First-principles data

Hf2InN (space group P6_3/mmc), Se in dilute solid solution by r²SCAN → N-site substitutional solution enthalpy of Se 0.25 eV, N-site substitutional solution enthalpy of Se at solute saturation 2.65 eV, relaxation volume of Se on the N site 17.9 Å³